First-principles data

MgZr3Pt2PdAl2 (space group Amm2) by PET-OMAD-S (machine-learned potential) => V/N 17.7 Å³/atom